Relaxed structures from a DFT study of these cases:
- a Si vacancy with added 3 H near the interface of SiO2 on the polar faces of 4H-SiC
- a Si vacancy near the interface of SiO2 on the polar faces of 4H-SiC

They can include metastable forms and reference structures, such as a clean host or a free molecule. Learned potentials proposed many of the starting structures, and made any amorphous part.

A periodic cell (C91H11O63Si119, charge -1), relaxed in r2SCAN:
284
Lattice="11.0972 0 0 -0.4268 11.089 0 -0.8096 0.6209 25.9901" pbc="T T T"
C 4.063 4.619 0.496
C 4.938 1.612 0.616
C 3.169 7.622 0.634
C 7.949 1.039 0.727
C 1.877 2.375 0.746
C 0.963 5.294 0.719
C 6.151 6.856 0.701
C 8.266 9.025 0.694
C 2.309 10.554 0.746
C 10.841 0.108 0.754
C 10 3.047 0.77
C 7.024 3.884 0.778
C 9.173 6.062 0.811
C 0.174 8.284 0.796
C 5.298 9.805 0.771
Si 3.623 2.88 1.217
Si 2.748 5.843 1.163
Si 6.586 2.168 1.347
Si 5.732 5.123 1.301
Si 4.872 8.079 1.339
Si 1.886 8.813 1.342
Si 7.023 10.317 1.268
Si 1.45 0.655 1.374
Si 0.595 3.572 1.376
Si 8.726 4.313 1.392
Si -0.235 6.58 1.432
Si 7.845 7.318 1.354
Si 9.973 9.495 1.375
Si 4.027 11.033 1.353
Si 9.622 1.361 1.486
C 3.607 2.889 3.147
C 2.735 5.836 3.115
C 6.576 2.146 3.23
C 5.712 5.107 3.193
C 7.86 7.317 3.232
C 4.864 8.069 3.216
C 1.887 8.802 3.226
C 7.018 10.309 3.185
C 4.019 11.03 3.231
C 1.451 0.664 3.251
C 9.584 1.384 3.319
C 0.601 3.604 3.252
C 8.72 4.352 3.259
C -0.239 6.568 3.282
C 9.982 9.518 3.252
Si 5.292 3.381 3.842
Si 2.324 4.118 3.815
Si 4.431 6.337 3.826
Si 1.479 7.068 3.85
Si 6.575 8.568 3.843
Si 6.153 0.424 3.862
Si 3.167 1.173 3.854
Si 0.192 1.892 3.919
Si 8.28 2.628 3.891
Si 10.428 4.84 3.893
Si 7.422 5.592 3.86
Si 9.565 7.802 3.893
Si 3.588 9.303 3.867
Si 0.599 10.023 3.882
Si 8.708 10.748 3.9
C 5.288 3.378 5.738
C 2.319 4.122 5.723
C 7.419 5.595 5.745
C 4.428 6.342 5.724
C 1.468 7.072 5.741
C 6.566 8.565 5.736
C 6.145 0.414 5.751
C 3.158 1.17 5.754
C 0.175 1.897 5.79
C 8.273 2.628 5.766
C 10.42 4.849 5.767
C 9.561 7.806 5.771
C 3.58 9.303 5.755
C 0.592 10.029 5.771
C 8.7 10.754 5.776
Si 1.453 0.667 6.41
Si 9.553 1.393 6.396
Si 6.561 2.135 6.382
Si 3.586 2.891 6.388
Si 0.615 3.629 6.388
Si 8.703 4.359 6.38
Si 5.704 5.11 6.366
Si 2.735 5.842 6.384
Si -0.241 6.579 6.383
Si 7.84 7.328 6.379
Si 4.858 8.067 6.38
Si 1.877 8.798 6.394
Si 9.981 9.531 6.414
Si 6.991 10.276 6.409
Si 4.01 11.024 6.396
C 8.702 4.356 8.248
C 5.695 5.114 8.241
C 7.832 7.336 8.245
C 1.442 0.673 8.296
C 9.547 1.392 8.262
C 6.552 2.129 8.257
C 3.58 2.889 8.282
C 0.613 3.633 8.263
C 2.724 5.842 8.272
C -0.243 6.586 8.252
C 4.851 8.069 8.264
C 1.865 8.802 8.275
C 9.972 9.537 8.295
C 6.985 10.284 8.292
C 4.001 11.024 8.285
Si 6.962 3.862 8.844
Si 9.13 6.115 8.848
Si 7.843 0.92 8.937
Si 4.853 1.657 8.939
Si 1.875 2.404 8.932
Si 10.009 3.105 8.865
Si 3.999 4.617 8.92
Si 1.02 5.355 8.931
Si 6.131 6.839 8.906
Si 3.146 7.57 8.922
Si 0.157 8.305 8.925
Si 8.255 9.047 8.946
Si 5.281 9.788 8.938
Si 2.295 10.523 8.921
Si -0.703 11.264 8.93
C 10.024 3.09 10.724
C 6.949 3.857 10.691
C 9.121 6.116 10.678
C 7.841 0.926 10.835
C 1.868 2.411 10.837
C 3.995 4.621 10.823
C 1.013 5.353 10.846
C 6.118 6.839 10.779
C 3.136 7.577 10.797
C 0.138 8.303 10.816
C 8.242 9.047 10.836
C 5.273 9.797 10.821
C 2.281 10.528 10.805
C -0.714 11.269 10.827
C 4.846 1.663 10.86
Si 8.703 4.359 11.116
Si 1.427 0.673 11.416
Si 5.734 5.114 11.38
Si -0.318 6.567 11.44
Si 1.848 8.797 11.434
Si 9.945 9.535 11.446
Si 9.541 1.426 11.484
Si 6.578 2.175 11.456
Si 3.566 2.913 11.486
Si 0.569 3.632 11.475
Si 2.731 5.869 11.475
Si 7.818 7.299 11.48
Si 4.859 8.078 11.501
Si 6.966 10.269 11.541
Si 3.989 10.998 11.454
C 8.716 4.286 12.836
C 1.424 0.678 13.284
C 5.775 5.099 13.257
C 7.901 7.165 13.268
C 4.747 8.072 13.302
C 1.799 8.821 13.313
C 9.931 9.557 13.339
C 6.561 2.221 13.412
C 0.539 3.64 13.438
C 2.762 5.859 13.418
C -0.322 6.553 13.351
C 6.979 10.421 13.363
C 3.97 10.998 13.361
C 9.57 1.453 13.53
C 3.539 2.927 13.453
Si 7.625 5.464 13.757
Si 4.576 6.41 13.796
Si 6.127 0.44 13.853
Si 3.12 1.149 13.884
Si 8.322 2.883 13.912
Si 5.295 3.461 13.928
Si 10.149 4.809 13.863
Si 1.375 7.088 13.919
Si 9.432 7.79 13.872
Si 0.544 10.038 13.906
Si 8.617 10.767 13.901
Si 0.211 1.899 14.015
Si 2.224 4.203 14.047
Si 3.537 9.189 13.967
C 8.677 4.413 15.157
H 1.213 7.177 15.369
O 9.299 7.915 15.523
O 5.675 0.614 15.639
O 3.046 0.961 15.569
O 5.423 3.695 15.583
O 5.128 6.34 15.616
O 3.331 9 15.637
O 0.622 10.239 15.568
H 4.666 0.657 15.697
O 0.537 1.707 15.692
O 2.058 4.429 15.7
O 8.555 10.468 15.722
H 5.658 7.153 15.892
Si 1.592 0.535 16.228
H 8.668 4.48 16.243
Si 8.333 8.852 16.387
H 8.918 11.127 16.371
Si 5.297 4.941 16.572
O 6.801 8.446 16.628
H 10.478 1.804 16.97
O 2.48 6.765 17.035
Si 2.443 5.159 17.09
Si 3.123 8.265 17.074
Si 6.208 0.876 17.22
O 7.366 1.986 17.279
O 3.963 4.715 17.438
O 9.84 1.356 17.561
O 6.406 5.218 17.699
O 4.593 8.139 17.719
O 6.294 10.566 17.75
O 4.855 1.492 17.842
O 9.058 8.985 17.835
O 1.31 11.508 17.833
O 2.113 9.078 18.046
Si 5.894 8.999 18.24
Si 8.636 2.166 18.29
O 1.569 4.598 18.337
O 8.957 3.738 18.504
O 9.08 6.458 18.709
Si 1.585 10.313 18.941
Si 8.573 7.982 19.019
O 6.968 8.109 19.134
Si 4.578 2.234 19.268
O 3.02 2.61 19.348
Si 5.992 5.04 19.302
O 5.495 3.52 19.494
Si 8.844 5.053 19.472
O 5.076 9.64 19.609
O 8.266 1.419 19.677
Si 1.913 3.726 19.669
O 0.189 10.064 19.715
H 5.011 6.013 19.765
O 7.372 5.135 20.134
O 2.68 10.613 20.106
O 0.561 2.982 20.174
O 5.048 1.167 20.362
O 9.262 8.483 20.38
Si 4.276 10.663 20.506
O 9.906 4.87 20.664
O 2.449 4.671 20.894
Si -0.882 9.688 20.865
Si 8.711 1.137 21.216
Si -0.465 3.571 21.3
O 9.295 10.959 21.273
O 9.551 2.45 21.681
O 1.056 6.681 21.795
O 7.389 0.924 22.139
O 4.726 10.473 22.068
Si 1.667 5.234 22.205
O -0.116 9.074 22.156
O 0.456 4.162 22.515
Si 0.218 7.638 22.8
Si 5.656 11.458 22.975
O 9.964 6.818 23.212
O 2.557 5.466 23.528
O 5.145 1.467 23.69
O 8.826 4.461 24.08
O 1.162 7.868 24.097
O 4.195 3.677 24.218
O 9.721 2.022 24.303
O 5.093 5.991 24.307
O 3.939 8.185 24.274
O 6.669 8.253 24.278
O 2.368 10.108 24.321
O 8.726 10.355 24.331
O 6.198 10.678 24.273
O -0.006 11.267 24.318
O 2.616 1.589 24.356
Si 9.575 5.88 24.469
Si 3.716 5.143 24.617
Si 4.101 2.163 24.703
Si 5.321 7.513 24.827
Si 2.449 8.56 24.786
Si 7.319 9.672 24.832
Si 1.493 11.323 24.895
Si 9.624 11.626 24.884
Si 8.769 3.125 25.036
O 7.396 2.165 25.31
O -0.11 5.657 25.278
O 8.526 6.755 25.349
H 0.98 3.005 25.642
H 6.246 4.494 25.675
H -0.658 8.86 25.691
H 4.46 10.436 25.668

A periodic cell (C91H11O63Si119, charge -1), relaxed in r2SCAN:
284
Lattice="11.0972 0 0 -0.4268 11.089 0 -0.8096 0.6209 25.9901" pbc="T T T"
C 4.063 4.615 0.492
C 4.936 1.609 0.611
C 3.17 7.618 0.631
C 7.949 1.035 0.721
C 1.876 2.371 0.743
C 0.964 5.291 0.715
C 6.151 6.852 0.698
C 8.266 9.021 0.691
C 2.308 10.55 0.743
C 10.841 0.103 0.752
C 10 3.043 0.767
C 7.023 3.881 0.774
C 9.174 6.058 0.806
C 0.173 8.28 0.793
C 5.298 9.802 0.768
Si 3.622 2.877 1.212
Si 2.748 5.84 1.158
Si 6.585 2.164 1.341
Si 5.732 5.119 1.296
Si 7.845 7.314 1.349
Si 4.872 8.075 1.335
Si 1.885 8.809 1.338
Si 7.022 10.313 1.263
Si 4.026 11.029 1.348
Si 1.449 0.651 1.37
Si 0.594 3.568 1.371
Si 8.726 4.309 1.386
Si -0.235 6.575 1.428
Si 9.972 9.491 1.371
Si 9.621 1.357 1.481
C 3.606 2.885 3.143
C 2.735 5.832 3.112
C 1.451 0.659 3.247
C 6.576 2.142 3.224
C 0.6 3.599 3.247
C 5.712 5.103 3.19
C 7.86 7.312 3.227
C 4.863 8.064 3.213
C 1.887 8.797 3.223
C 9.982 9.512 3.249
C 7.017 10.304 3.181
C 4.018 11.026 3.227
C 9.583 1.379 3.315
C 8.719 4.348 3.255
C -0.239 6.563 3.278
Si 3.166 1.168 3.849
Si 5.291 3.377 3.837
Si 2.323 4.114 3.81
Si 4.43 6.332 3.821
Si 1.479 7.063 3.845
Si 6.575 8.563 3.838
Si 6.152 0.42 3.857
Si 0.191 1.887 3.913
Si 8.28 2.623 3.885
Si 10.428 4.835 3.888
Si 7.421 5.587 3.855
Si 9.564 7.796 3.888
Si 3.588 9.298 3.862
Si 0.599 10.018 3.877
Si 8.708 10.743 3.894
C 6.145 0.409 5.745
C 3.157 1.165 5.749
C 5.287 3.374 5.733
C 2.318 4.117 5.719
C 7.418 5.59 5.741
C 4.427 6.336 5.72
C 1.468 7.066 5.737
C 6.566 8.559 5.732
C 0.175 1.892 5.785
C 8.273 2.623 5.76
C 10.419 4.843 5.763
C 9.56 7.801 5.767
C 3.58 9.297 5.752
C 0.592 10.023 5.768
C 8.699 10.748 5.771
Si 1.452 0.662 6.404
Si 9.553 1.388 6.389
Si 6.56 2.131 6.375
Si 3.586 2.886 6.382
Si 0.614 3.624 6.382
Si 8.703 4.353 6.376
Si 5.704 5.105 6.361
Si 2.734 5.836 6.379
Si -0.242 6.572 6.378
Si 7.839 7.322 6.374
Si 4.858 8.061 6.374
Si 1.877 8.792 6.39
Si 9.981 9.525 6.408
Si 6.991 10.271 6.403
Si 4.01 11.019 6.389
C 6.551 2.125 8.249
C 8.701 4.35 8.244
C 5.694 5.11 8.237
C -0.244 6.579 8.248
C 7.831 7.329 8.242
C 1.44 0.667 8.291
C 9.548 1.386 8.254
C 3.578 2.884 8.277
C 0.612 3.627 8.259
C 2.722 5.836 8.27
C 4.851 8.062 8.259
C 1.865 8.794 8.273
C 9.972 9.53 8.289
C 6.984 10.277 8.286
C 4 11.018 8.279
Si 6.962 3.857 8.838
Si 9.129 6.108 8.845
Si 7.844 0.917 8.928
Si 4.853 1.652 8.929
Si 1.873 2.398 8.925
Si 10.007 3.098 8.862
Si 3.999 4.611 8.913
Si 1.017 5.348 8.927
Si 6.131 6.834 8.903
Si 3.148 7.562 8.916
Si 0.153 8.297 8.919
Si 8.255 9.041 8.941
Si 5.28 9.781 8.929
Si 2.294 10.518 8.911
Si 10.391 11.257 8.926
C 10.021 3.08 10.719
C 6.948 3.853 10.685
C 9.12 6.11 10.676
C 7.841 0.924 10.817
C 1.867 2.405 10.832
C 3.995 4.614 10.817
C 1.009 5.345 10.846
C 6.119 6.834 10.782
C 3.142 7.568 10.798
C 0.134 8.293 10.81
C 8.241 9.041 10.829
C 5.268 9.79 10.815
C 2.279 10.522 10.798
C -0.718 11.261 10.822
C 4.846 1.66 10.852
Si 8.703 4.351 11.113
Si 1.42 0.668 11.405
Si 6.582 2.169 11.447
Si 5.735 5.107 11.376
Si -0.323 6.56 11.443
Si 1.842 8.786 11.407
Si 9.939 9.529 11.449
Si 3.989 11 11.433
Si 9.534 1.414 11.491
Si 3.564 2.907 11.477
Si 0.562 3.62 11.472
Si 2.728 5.856 11.466
Si 7.822 7.296 11.484
Si 4.867 8.073 11.497
Si 6.967 10.273 11.527
C 8.713 4.279 12.831
C 1.418 0.671 13.277
C 5.772 5.093 13.253
C 7.902 7.159 13.269
C 4.748 8.053 13.322
C 1.796 8.809 13.297
C 9.927 9.545 13.336
C 6.968 10.416 13.324
C 6.559 2.217 13.397
C 3.54 2.922 13.445
C 0.531 3.62 13.44
C 2.757 5.843 13.413
C -0.327 6.544 13.357
C 3.966 11.005 13.359
C 9.55 1.429 13.503
Si 6.149 0.433 13.84
Si 7.629 5.457 13.759
Si 4.564 6.379 13.801
Si 3.539 9.207 13.837
Si 3.11 1.157 13.882
Si 8.325 2.868 13.905
Si 5.301 3.452 13.921
Si 10.143 4.796 13.866
Si 1.37 7.064 13.909
Si 9.423 7.789 13.906
Si 0.527 10.035 13.861
Si 0.176 1.871 14.004
Si 2.215 4.183 14.041
Si 8.589 10.732 13.986
C 8.674 4.399 15.154
H 1.241 7.164 15.364
O 9.284 7.915 15.546
O 5.736 0.63 15.637
O 3.04 1 15.57
O 5.44 3.683 15.575
O 5.1 6.313 15.619
O 0.788 10.18 15.551
O 8.539 10.462 15.635
H 4.744 0.728 15.715
O 0.487 1.629 15.681
O 2.051 4.41 15.697
O 3.068 9.013 15.733
H 2.125 9.399 15.69
H 5.625 7.123 15.892
Si 1.596 0.551 16.234
H 8.666 4.46 16.239
Si 8.369 8.994 16.355
Si 5.3 4.91 16.584
O 6.828 8.534 16.657
H 10.465 1.72 17.036
Si 2.434 5.083 17.111
O 2.458 6.704 17.111
Si 6.322 0.933 17.209
O 7.555 1.957 17.222
Si 3.093 8.176 17.244
O 3.962 4.664 17.437
O 4.628 8.138 17.626
O 6.39 5.219 17.716
O 4.996 1.662 17.794
O 9.09 9.04 17.828
O 6.277 10.619 17.809
O 1.369 11.458 17.822
O 10.1 1.541 17.917
O 2.091 9.011 18.178
Si 5.949 9.013 18.186
Si 8.719 2.213 18.349
O 1.569 4.517 18.35
O 8.874 3.818 18.529
O 9.12 6.508 18.721
Si 8.6 8.034 18.993
Si 1.589 10.326 19.001
O 6.991 8.135 19.128
Si 4.651 2.273 19.267
Si 6.004 5.095 19.337
O 3.074 2.592 19.376
Si 8.848 5.119 19.496
O 5.505 3.583 19.597
O 5.023 9.569 19.56
O 8.228 1.496 19.723
Si 1.941 3.685 19.704
H 5.003 6.073 19.746
O 0.193 10.127 19.765
O 2.702 10.646 20.131
O 0.598 2.96 20.241
O 7.377 5.253 20.167
O 5.131 1.136 20.282
O 9.261 8.53 20.375
Si 4.317 10.649 20.471
O 9.931 4.889 20.665
O 2.463 4.681 20.897
Si -0.899 9.729 20.889
Si 8.705 1.185 21.241
Si -0.451 3.593 21.32
O 9.282 11 21.3
O 9.555 2.489 21.715
O 1.07 6.708 21.79
O 4.77 10.477 22.034
O 7.395 0.967 22.179
Si 1.677 5.259 22.203
O -0.133 9.092 22.173
O 0.464 4.201 22.533
Si 0.215 7.652 22.796
Si 5.662 11.464 22.975
O 9.969 6.817 23.206
O 2.571 5.494 23.524
O 5.126 1.454 23.687
O 8.828 4.46 24.079
O 1.156 7.876 24.098
O 4.183 3.674 24.21
O 9.727 2.019 24.308
O 5.102 5.984 24.309
O 3.94 8.178 24.27
O 6.671 8.249 24.276
O 2.377 10.109 24.32
O 8.722 10.353 24.328
O 6.19 10.673 24.275
O -0.008 11.254 24.318
O 2.603 1.59 24.356
Si 9.581 5.878 24.463
Si 3.72 5.144 24.613
Si 4.091 2.161 24.699
Si 5.323 7.509 24.824
Si 2.45 8.559 24.781
Si 7.316 9.669 24.829
Si 1.491 11.318 24.892
Si 9.623 11.62 24.881
Si 8.77 3.122 25.032
O 7.395 2.163 25.305
O -0.106 5.653 25.275
O 8.532 6.754 25.344
H 0.979 3 25.638
H 6.246 4.491 25.671
H -0.658 8.856 25.688
H 4.459 10.432 25.665

A periodic cell (C91H11O63Si119, charge +5), relaxed in r2SCAN:
284
Lattice="11.0972 0 0 -0.4268 11.089 0 -0.8096 0.6209 25.9901" pbc="T T T"
C 4.064 4.638 0.505
C 4.931 1.636 0.636
C 3.16 7.631 0.602
C 7.952 1.046 0.732
C 0.966 5.308 0.716
C 6.153 6.872 0.694
C 8.274 9.035 0.701
C 2.312 10.569 0.745
C 10.846 0.121 0.754
C 1.883 2.391 0.753
C 10.005 3.057 0.773
C 7.028 3.898 0.778
C 9.177 6.073 0.809
C 0.177 8.297 0.795
C 5.297 9.822 0.776
Si 2.75 5.861 1.149
Si 3.623 2.904 1.221
Si 6.59 2.184 1.339
Si 5.737 5.141 1.289
Si 7.848 7.33 1.344
Si 4.868 8.092 1.314
Si 1.89 8.827 1.323
Si 7.026 10.33 1.258
Si 4.027 11.05 1.348
Si 1.455 0.671 1.365
Si 0.599 3.586 1.368
Si 8.731 4.325 1.383
Si -0.23 6.596 1.424
Si 9.979 9.509 1.367
Si 9.627 1.372 1.483
C 2.745 5.856 3.12
C 6.588 2.164 3.237
C 3.615 2.911 3.161
C 5.724 5.125 3.199
C 7.87 7.331 3.236
C 4.87 8.084 3.212
C 1.899 8.818 3.225
C 7.027 10.323 3.19
C 4.028 11.049 3.239
C 1.462 0.682 3.257
C 9.595 1.401 3.328
C 0.612 3.623 3.258
C 8.73 4.368 3.265
C -0.228 6.584 3.287
C 9.995 9.534 3.259
Si 6.164 0.442 3.844
Si 3.177 1.194 3.839
Si 5.304 3.401 3.829
Si 2.334 4.14 3.802
Si 7.433 5.606 3.843
Si 4.441 6.354 3.807
Si 1.492 7.086 3.833
Si 6.584 8.584 3.818
Si 3.599 9.32 3.846
Si 0.204 1.91 3.905
Si 8.292 2.645 3.876
Si 10.439 4.857 3.878
Si 9.577 7.818 3.874
Si 0.614 10.04 3.863
Si 8.72 10.764 3.882
C 2.335 4.146 5.737
C 4.447 6.36 5.733
C 6.584 8.582 5.74
C 6.163 0.436 5.758
C 3.175 1.195 5.761
C 0.193 1.919 5.799
C 8.29 2.649 5.776
C 5.307 3.4 5.752
C 10.436 4.868 5.777
C 7.437 5.612 5.756
C 1.488 7.093 5.75
C 9.58 7.825 5.777
C 3.601 9.322 5.761
C 0.616 10.049 5.779
C 8.719 10.773 5.782
Si 5.723 5.13 6.345
Si 7.86 7.345 6.342
Si 4.877 8.084 6.346
Si 1.473 0.691 6.383
Si 9.572 1.415 6.369
Si 6.58 2.158 6.36
Si 3.604 2.916 6.367
Si 0.634 3.651 6.367
Si 8.722 4.377 6.358
Si 2.755 5.864 6.365
Si -0.219 6.596 6.354
Si 1.901 8.817 6.37
Si 10.005 9.551 6.379
Si 7.01 10.297 6.37
Si 4.026 11.049 6.363
C 1.467 0.7 8.302
C 9.568 1.415 8.272
C 6.576 2.153 8.277
C 3.604 2.918 8.299
C 0.638 3.659 8.277
C 8.725 4.376 8.271
C 5.722 5.138 8.265
C 2.753 5.872 8.3
C -0.214 6.605 8.262
C 7.862 7.351 8.256
C 4.881 8.089 8.276
C 1.9 8.824 8.294
C 10.003 9.559 8.299
C 7.009 10.302 8.299
C 4.02 11.053 8.288
Si 10.037 3.127 8.842
Si 6.986 3.884 8.832
Si 9.169 6.127 8.807
Si 7.866 0.941 8.896
Si 4.872 1.685 8.911
Si 1.901 2.431 8.911
Si 4.025 4.641 8.908
Si 1.051 5.376 8.909
Si 6.159 6.858 8.861
Si 3.182 7.596 8.902
Si 0.192 8.325 8.887
Si 8.291 9.068 8.875
Si 5.292 9.818 8.876
Si 2.316 10.555 8.895
Si -0.673 11.293 8.893
C 10.05 3.114 10.732
C 6.978 3.882 10.722
C 9.173 6.129 10.69
C 6.169 6.872 10.828
C 0.184 8.326 10.812
C 8.281 9.058 10.842
C 5.28 9.838 10.805
C 2.302 10.566 10.815
C -0.685 11.3 10.82
C 7.861 0.938 10.869
C 4.865 1.695 10.88
C 1.898 2.446 10.85
C 4.034 4.657 10.858
C 1.054 5.385 10.877
C 3.196 7.615 10.857
Si 8.736 4.362 11.099
Si 7.9 7.302 11.282
Si 1.45 0.719 11.404
Si 9.576 1.447 11.439
Si 6.585 2.193 11.426
Si 5.76 5.132 11.382
Si -0.257 6.603 11.409
Si 4.905 8.137 11.411
Si 1.884 8.843 11.405
Si 10.009 9.571 11.38
Si 6.973 10.287 11.388
Si 3.987 11.052 11.431
Si 3.586 2.948 11.485
Si 0.602 3.654 11.462
Si 2.773 5.898 11.476
C 8.756 4.335 12.84
O 8.066 7.093 13.141
C 1.433 0.724 13.292
C 5.843 5.181 13.323
C 1.852 8.849 13.303
C 9.955 9.574 13.281
C 6.6 2.221 13.448
C -0.313 6.584 13.378
C 5.054 8.252 13.441
C 6.879 10.2 13.355
C 3.966 11.056 13.407
C 9.539 1.459 13.503
C 3.572 2.99 13.481
C 0.565 3.67 13.458
C 2.83 5.965 13.452
Si 7.667 5.402 13.785
Si 6.085 0.498 13.874
Si 8.349 2.902 13.913
Si 10.208 4.823 13.884
Si 4.625 6.442 13.933
Si 9.521 7.845 13.873
C 6.267 8.966 13.941
Si 0.587 10.094 13.901
Si 8.671 10.781 13.942
Si 3.115 1.227 13.957
Si 0.201 1.916 14.025
Si 5.314 3.479 13.979
Si 1.409 7.146 13.953
Si 3.49 9.325 14.029
Si 2.257 4.256 14.088
O 6.74 8.567 15.144
C 8.716 4.507 15.186
H 1.213 7.271 15.397
O 2.959 1.064 15.595
O 5.489 3.682 15.62
O 3.342 8.972 15.647
O 0.636 10.247 15.56
O 8.615 10.396 15.583
O 5.687 11.263 15.646
O 0.408 1.689 15.729
O 2.008 4.498 15.71
O 5.018 6.293 15.694
Si 8.405 8.759 15.744
H 5.883 10.307 15.748
Si 1.561 0.567 16.251
H 8.674 4.589 16.27
H 5.03 7.102 16.29
Si 5.247 4.861 16.666
H 10.502 1.75 16.851
H 9.585 0.489 17.133
O 2.429 6.769 17.085
Si 3.028 8.273 17.115
Si 2.372 5.144 17.158
Si 6.157 0.685 17.299
O 7.371 1.732 17.326
O 8.567 8.417 17.27
O 9.851 1.339 17.549
O 3.888 4.654 17.461
O 4.587 8.1 17.627
O 4.795 1.4 17.691
O 1.668 0.454 17.842
O 6.338 5.228 17.765
O 6.06 10.306 17.884
O 2.141 9.167 18.087
Si 8.535 2.096 18.397
O 1.505 4.558 18.372
O 8.886 3.641 18.501
O 8.952 6.306 18.69
Si 5.548 8.936 18.665
Si 8.364 7.804 18.777
O 6.757 7.938 18.992
Si 1.481 10.37 18.983
Si 4.524 2.125 19.163
O 2.997 2.559 19.271
O 5.537 3.347 19.344
Si 5.95 4.904 19.38
Si 8.801 4.938 19.542
O 0.027 10.093 19.575
O 8.255 1.266 19.709
Si 1.888 3.657 19.704
H 4.919 5.796 19.891
O 9.068 8.646 19.913
O 4.713 9.391 19.927
O 5.036 0.998 20.175
O 0.545 2.887 20.179
O 7.329 4.99 20.199
O 2.481 10.669 20.22
O 9.911 4.77 20.659
Si 10.074 9.624 20.727
Si 4.046 10.661 20.699
O 2.465 4.571 20.911
Si 8.67 1.055 21.305
Si -0.455 3.48 21.344
O 9.205 10.852 21.308
O 9.524 2.376 21.667
O 1.035 6.576 21.743
O -0.257 8.869 21.9
O 7.307 0.892 22.142
Si 1.675 5.169 22.227
O 4.566 10.579 22.202
O 0.475 4.075 22.527
Si 0.194 7.557 22.727
Si 5.614 11.493 23.082
O 9.949 6.757 23.178
O 2.54 5.483 23.537
O 5.167 1.542 23.761
O 1.15 7.935 23.971
O 8.826 4.452 24.079
O 4.16 3.703 24.22
O 3.936 8.194 24.249
O 9.725 2.023 24.289
O 5.089 6.002 24.304
O 6.675 8.26 24.265
O 2.381 10.132 24.311
O 8.713 10.371 24.319
O 6.178 10.671 24.32
O -0.007 11.252 24.309
O 2.608 1.607 24.357
Si 9.567 5.87 24.475
Si 3.71 5.169 24.626
Si 4.071 2.206 24.739
Si 2.437 8.573 24.736
Si 5.319 7.526 24.813
Si 7.328 9.667 24.841
Si 1.492 11.334 24.89
Si 9.628 11.629 24.88
Si 8.776 3.121 25.037
O 7.413 2.153 25.32
O -0.104 5.691 25.276
O 8.527 6.762 25.349
H 0.992 3.023 25.647
H 6.253 4.509 25.673
H -0.656 8.871 25.689
H 4.45 10.455 25.674
